DFT results

With HSE06-D3(BJ)//r²SCAN+rVV10 with a CCSD(T) cluster correction, we obtain for the etch step (*O)3GeF + HF(g) + H2O(g) → (*O)2GeF2 + *OH + H2O(g) (HF breaking the Ge-O back bond, with H2O as the proton's relay; Ge in place of the reacting Si atom) on α-cristobalite SiO2(101) slab terminated by 4.9 single Si–OH groups per nm² of surface (simulation cell of 1.63 nm²) (remark: not checked against measurements) a co-adsorption energy of both molecules before reaction (negative if bound) of -1.20 eV and a reaction energy (from the separated reactants to the adsorbed products, before desorption) of -0.34 eV.
With HSE06-D3(BJ)//r²SCAN+rVV10, we obtain for the etch step (*Si)SiF3 + HF(g) + NH3(g) → *SiH + NH3(g) + SiF4(g) (HF breaking the last Si-Si back bond, with NH3 as the proton's relay; once the site has reacted with 2 HF) on Si(110) with a monolayer of H (one on each outermost Si atom) (simulation cell of 1.25 nm²) (remark: not checked against measurements) a co-adsorption energy of both molecules before reaction (negative if bound) of -0.90 eV.
Calculations on the etch step (*N)2(*NH)Hf(NH2) + HF(g) + H2O(g) → (*N)2(*NH)HfF + H2O(g) + NH3(g) (HF replacing NH2, with H2O as the proton's relay; Hf in place of the reacting Si atom; the site also has a dative bond to *NH) on β-Si3N4(0001) with 6.0 NH2 and 6.0 NH per nm² (1.50 nm² cell) with r²SCAN+rVV10 (remark: not checked against measurements; a lower adsorbed state, with the proton already passed, may exist) yield a co-adsorption energy of both molecules before reaction (negative if bound) of -1.28 eV.